Calculated properties

* Ca5Si2Bi in Fmmm, neutral Bi-on-Ca antisite defect (Bi_Ca) (9-fold site), 32-atom supercell: r2SCAN mean outward NN displacement Δr around the defect -0.006 Å, displacement d_max of the most displaced host atom 0.313 Å
* Zr2Pt2GaAl in P-6m2, neutral vacancy on the Al sublattice (V_Al), 36-atom supercell: r2SCAN mean outward NN displacement Δr around the defect 0.082 Å, displacement d_max of the most displaced host atom 0.276 Å
* CaRhN in P4_2/mmc, neutral vacancy on the N sublattice (V_N), 24-atom supercell: r2SCAN mean outward NN displacement Δr around the defect -0.014 Å, displacement d_max of the most displaced host atom 0.093 Å
* Ca2Cu7Al3 in P2/m, neutral vacancy on the Ca sublattice (V_Ca), 24-atom supercell: r2SCAN mean outward NN displacement Δr around the defect -0.029 Å, displacement d_max of the most displaced host atom 0.260 Å